DFT results

## adsorbed Ti(NH)F3 on N/Ti-terminated TiN(100)
rev-vdW-DF2 results
N-H bond length of the adsorbed species: 1.02 Å

## initially bare Si(100), with buckled dimers (p(2×2)), after adsorbing 10.2 Cl per nm², 1.18 nm² cell
r2SCAN+rVV10 results
remark: a rebuilt layer, which a real surface needn't reach; from a provisional projection
pre-modification mean ICOHP of the Si-Si back bonds that survive, at surface Si that becomes bonded to 1 added Cl: -5.49 eV
avg. ICOHP (Si–Si back bonds, intact), after modification, surface Si bound to 1 added Cl: -5.30 eV

## 4H-SiC (space group #186), defect pair of a B atom occupying a Si lattice site and an O interstitial, most stable geometry for each charge state
DFT-HSE06 results
remark: not checked against measurements
formation enthalpy change ΔH_f of the defect (q = -1, E_F = E_VBM) at -1.5% hydrostatic volumetric strain: 66 meV
formation enthalpy change ΔH_f of the defect (q = -1, E_F = E_VBM) at +1.5% hydrostatic volumetric strain: -66 meV
strain-induced shift in formation energy under -2% in-plane biaxial strain on (001), q = -1, E_F = E_VBM: 233 meV
strain-induced shift in formation energy under +2% in-plane biaxial strain on (001), q = -1, E_F = E_VBM: -424 meV
formation enthalpy change of the defect in charge state -1 with uniaxial loading along [100] to -1% strain, preferred orientation, Fermi energy at the valence-band edge: -135 meV
formation enthalpy change of the defect in charge state -1 with uniaxial loading along [100] to +1% strain, preferred orientation, Fermi energy at the valence-band edge: -165 meV

## zinc blende AlN with Y on 8.33% of the cation sites, stress-free, one quasi-random Al44Y4N48 cell
DFT (LDA) results
remark: not checked against measurements
total energy difference with respect to the wurtzite phase: 57.6 meV per formula unit

## yttrium- and fluorine-doped tetragonal Hf0.5Zr0.5O2 (space group P42/nmc) with Y on 6.25% of the cation sites and F on 3.12% of the anion sites, zero pressure, one Hf15Zr15Y2O62F2 SQS
r2SCAN+rVV10 results
mean Z* of Y: 3.98 e
mean Z* of Hf: 5.26 e
mean Z* of Zr: 5.37 e
mean Z* of O: -2.65 e
mean Z* of F: -1.59 e

## gaseous ZnMe(NEtMe), name: (ethylmethylamido)(methyl)zinc
CCSD(T)//ωB97X-D3(BJ) results
remark: not checked against measurements; the ion is at best metastable
adiabatic electron affinity E_ea: -0.38 eV
vertical photodetachment energy of the anion: 0.63 eV

## Ru(0001), with a quarter layer of O in hcp hollows (2×2), C atom (bonded to H, O and 2 C) of intact adsorbed iPrOH, coverage 0.99 per nm²
r2SCAN on r2SCAN+rVV10 geometries results
ground-state q_Bader(C): 0.47 e
Bader atomic charge q(C) in the core-hole final state, hole charge counted: -0.63 e
Bader electrons gained by the adsorbate upon core-hole creation (overestimates the charge transfer): 0.32

## otherwise clean AlN(11-20), reaction NH2* → NH* + H* (decomposition of an adsorbed fragment; the group's H moves to a surface N atom that is three or more bonds from its site, and its N atom bonds to a surface Al atom that is two bonds from its site) at two bonded surface atoms (Al-NH2 and N-H), 1.07 nm² cell
r2SCAN+rVV10 results
remark: this method missed its lab check on barriers
E_a: 1.79 eV
reverse barrier: 0.18 eV

## an O vacancy near the interface of amorphous HfO2 on monolayer WSe2, 6.3 Å into the amorphous HfO2 from interface 2, at a site bonded to 3 Hf
HISS results
remark: one site in one model; shallow levels aren't counted; the defect moves or rebonds away from this site; a lower structure may be missing
lowest-energy charge state throughout the monolayer WSe2 gap: 2 e

## aqueous cleavage of the Si-Si bond of SiH-Si at a corner of a ten-atom cage cut from silicon and capped with H, as on a (111) face (a cluster model of silicon) by HF, extra explicit waters: 3, etchant: 1 M, mechanism: associative
ωB97M-V/C-PCM//B3LYP-D4 results
remark: this method missed its lab check; the change with temperature is unreliable
log₁₀(k_TST/s⁻¹) per bond (80 °C, [etchant] = 1 M): -8.9

## reaction Mo(CH2CHCH2)Cp(CO)2* + O* → Mo(CH2CCH2)Cp(CO)2* + OH* on Mo(111)
rev-vdW-DF2 results
remark: this method puts whole depositions too far uphill
Δ_rE for separately adsorbed species: -0.85 eV

## TiSi2 (space group #70), free-standing 1.85 nm thick (010) film, a < b < c, 27 atomic layers thick, both surfaces Si-terminated, cut 0.72 Å above the next Ti plane
RPBE on rescaled r2SCAN geometries results
remark: not checked against measurements
excess energy with respect to bulk at 0 K: 0.163 eV/atom
excess energy normalized by the nominal surface area at 0 K: 1.69 J/m^2

## hydroxyl-terminated bixbyite In2O3(111) (3.4 bridging OH nm⁻²) with an additional 3.4 HCl nm⁻² adsorbed, cell area 1.78 nm²
r2SCAN+rVV10 results
remark: a rebuilt layer, which a real surface needn't reach
mean Bader charge per added chlorine atom bonded to 1 In: -0.67 e
average Cl–In distance for added Cl with 1 bonded In neighbours: 2.516 Å

## Ir (space group #225), substitutional F atom
LAK + defect scattering theory results
Δρ_0/c in the dilute limit: 5.06 μΩ cm per at.%

## Zn-substituted GaN (P63mc, Ga-site dopant fraction 2.78%, dopant concentration 1.2×10²¹ cm⁻³), periodic dopants in the neutral charge state, lattice vectors of the r2SCAN-relaxed undoped host, spin-orbit effects omitted
TASK on r2SCAN geometries results
remark: the same calculation in HSE06 missed its lab check
rigid-band optical effective mass of the undoped host along the c axis at the same hole density: 1.40 mₑ
optical effective mass in the plane normal to c of the pure host with the Fermi level rigidly shifted to give the same hole density: 1.39 mₑ

## amorphous In-Ga-Zn oxide (In:Ga:Zn = 2:1:1), Ga atom (bonded to 4 O; 2.37 Å from the defect) at interstitial H (charge -1; as a hydroxyl; nearest metals Ga at 2.4 Å, Zn at 2.5 Å, In at 2.6 Å, Zn at 2.7 Å and Ga at 3.1 Å)
LAK on r2SCAN geometries results
remark: such values missed their lab check; a learned potential made the glass; metals trap two of the electrons, and in HSE06 such forms are almost never as stable as charge +1; includes a lasting rearrangement of the glass
nuclear quadrupole coupling constant C_Q of ⁷¹Ga: -15.3 MHz